HSE12s gives tetragonal YSi2 a D(E) averaged from about 0.4 eV below to about 0.4 eV above E_F of 0.347 states/eV per atom.
r2SCAN-L predicts that yttrium nickel silicide (YNi2Si2) (P4/nmm) has a D(E) averaged from about 0.4 eV below to about 0.4 eV above E_F of 0.509 states/eV per atom.
DFT (PBEsol) predicts that intermetallic WRh2Cu (I4/mmm) has a D(E) averaged from about 0.4 eV below to about 0.4 eV above E_F of 0.495 states/eV per atom.
rMS-RPBEl predicts that intermetallic TiPtIn (P6_3/mmc) has a D(E) averaged from about 0.4 eV below to about 0.4 eV above E_F of 0.687 states/eV per atom.
DFT (PBEsol) gives CdTiAlGa (Pmm2) (2 + 2 superlattice) a D(E) averaged from about 0.4 eV below to about 0.4 eV above E_F of 0.388 states/eV per atom, a Voigt-Reuss-Hill Poisson ratio ν_VRH of 0.249, a longitudinal wave velocity of the polycrystalline aggregate of 5.414 km s⁻¹, a S-wave velocity of the polycrystalline material of 3.129 km s⁻¹ and a Debye temperature Θ_D from the average sound velocity of 406.9 K.
WC predicts that MoWRhCo (Pmmm) (1 + 1 superlattice) has a D(E) averaged from about 0.4 eV below to about 0.4 eV above E_F of 0.772 states/eV per atom.
optB88-vdW gives intermetallic Pt2NiGa (I4/mmm) a D(E) averaged from about 0.4 eV below to about 0.4 eV above E_F of 1.000 states/eV per atom, a near-E_F spin polarization of -20.14 % and a largest on-site spin moment of 0.266 Bohr magnetons.
DFT (r2SCAN) predicts that chromium tungsten boride (CrWB8) (P2/m) ((1,1) superlattice) has a D(E) averaged from about 0.4 eV below to about 0.4 eV above E_F of 0.119 states/eV per atom.
PBEsol+SOC predicts that intermetallic FeNi2 (P-3m1) has a D(E) averaged from about 0.4 eV below to about 0.4 eV above E_F of 1.127 states/eV per atom, a largest on-site spin moment of 2.434 Bohr magnetons and a maximum absolute local orbital moment of 0.064 Bohr magnetons.
BEEF-vdW predicts that USbSe (P4/nmm) has a D(E) averaged from about 0.4 eV below to about 0.4 eV above E_F of 1.495 states/eV per atom, a near-E_F spin polarization of 84.74 % and a largest on-site spin moment of 2.564 Bohr magnetons. In experiments on USbSe (P4/nmm), the ordered moment is 1.5 μB (ZrSiS type, for U).
DFT (r2SCAN) predicts that cobalt germanide (CoGe) (Pnma) has a D(E) averaged from about 0.4 eV below to about 0.4 eV above E_F of 0.751 states/eV per atom.
DFT (LDA) predicts that intermetallic TaWCo8Cu2 (P-4m2) ((1,1) superlattice) has a D(E) averaged from about 0.4 eV below to about 0.4 eV above E_F of 1.445 states/eV per atom.
DFT (LDA) predicts that intermetallic FePdNi4 (P-3m1) ((2,2) superlattice) has a D(E) averaged from about 0.4 eV below to about 0.4 eV above E_F of 1.375 states/eV per atom, a near-E_F spin polarization of -52.20 % and a largest on-site spin moment of 2.518 Bohr magnetons.
hybrid DFT (HSE06) gives magnesium aluminum yttrium carbide (MgAlY6C2) (P4/mmm) ((1,1) superlattice) a D(E) averaged from about 0.4 eV below to about 0.4 eV above E_F of 0.439 states/eV per atom.
DFT (r2SCAN) gives magnesium yttrium germanide (Mg2YGe2) (I4/mmm) a D(E) averaged from about 0.4 eV below to about 0.4 eV above E_F of 0.384 states/eV per atom.
DFT (r2SCAN) gives intermetallic Nb5Ag (Cmmm) a D(E) averaged from about 0.4 eV below to about 0.4 eV above E_F of 0.934 states/eV per atom.